Computed values

r2SCAN+rVV10 with HSE06 band edges predicts that Cr(110) bonded to La2SiO5(−101) (X1 oxyorthosilicate structure) has an n-type barrier height of 2.05 eV. r2SCAN+rVV10 with HSE06 band edges predicts that Al2O3(11-23) [R-3c] with a K(100) [Im-3m] overlayer (remark: this method failed a lab check: a barrier's change between two metals on one substrate) has an n-type barrier height of 4.17 eV and a p-type barrier height of 4.03 eV. r2SCAN+rVV10 with HSE06 band edges predicts that Na2Te(111) [Fm-3m] with a MoO2(100) [P2_1/c] overlayer (remark: this method failed a lab check: a barrier's change between two metals on one substrate) has an n-type barrier height of 1.83 eV and a p-type barrier height of 0.886 eV. r2SCAN+rVV10 with HSE06 band edges predicts that ZnS(100) [F-43m] with an Ir(100) [Fm-3m] overlayer, fit 2 (remark: this method failed a lab check: a barrier's change between two metals on one substrate) has an n-type barrier height of 1.94 eV and a p-type barrier height of 1.46 eV. r2SCAN+rVV10 with HSE06 band edges gives SnO2(110) [P4_2/mnm] with a PdCoO2(01-12) [R-3m] overlayer, fit 2 (remark: this method failed a lab check: a barrier's change between two metals on one substrate) an n-type barrier height of -0.0517 eV and a p-type barrier height of 2.90 eV. r2SCAN+rVV10 with HSE06 band edges gives P4/mmm TiAlN2(001) [rock salt (100)] on R-3c InF3(01-12) (remark: this method failed a lab check: a barrier's change between two metals on one substrate) an n-type barrier height of -0.0757 eV and a p-type barrier height of 6.51 eV. r2SCAN+rVV10 with HSE06 band edges predicts that MgI2(0001) [P-3m1] with a NbSb2(20-1) [C2/m] overlayer (remark: this method failed a lab check: a barrier's change between two metals on one substrate) has an n-type barrier height of 2.07 eV and a p-type barrier height of 2.07 eV. r2SCAN+rVV10 with HSE06 band edges predicts that ZnWO4(110) [P2/c] with a Ta2Ni(101) [I4/mcm] overlayer (remark: this method failed a lab check: a barrier's change between two metals on one substrate) has an n-type barrier height of 0.685 eV and a p-type barrier height of 3.66 eV. r2SCAN+rVV10 with HSE06 band edges gives V(110) bonded to Y2O3(110) (bixbyite structure) an n-type barrier height of 1.41 eV. r2SCAN+rVV10 with HSE06 band edges gives Ba3MgNb2O9(11-20) [P-3m1] with a Ta2Se3(10-1) [P2_1/m] overlayer (remark: this method failed a lab check: a barrier's change between two metals on one substrate) an n-type barrier height of 0.468 eV and a p-type barrier height of 3.79 eV. r2SCAN+rVV10 with HSE06 band edges gives BPO4(100) [I-4] with an Ag(100) [Fm-3m] overlayer (remark: this method failed a lab check: a barrier's change between two metals on one substrate) an n-type barrier height of 1.84 eV and a p-type barrier height of 7.79 eV. r2SCAN+rVV10 with HSE06 band edges gives CaTe(100) [Fm-3m] with a Co2Si(100) [Pnma] overlayer (remark: this method failed a lab check: a barrier's change between two metals on one substrate) an n-type barrier height of 0.615 eV and a p-type barrier height of 1.41 eV.